ordered ZnSe0.5Te0.5 (P3m1), at 0.5 gigapascals | PET-MAD-S 1.6+D3(BJ) (machine-learned potential) | atomic volume: 24.9 Å3/atom
L12 Ni3Si | AM05 | atomic volume: 10.3 Å3/atom
ZnAu2SiS4 (Pmn2_1), -3.6% equibiaxial strain in (001) | HSE06 hybrid DFT | atomic volume: 20.7 Å3/atom
TiPtAuCu (I-4m2) | PET-MAD-S 1.6 (machine-learned potential) | atomic volume: 14.9 Å3/atom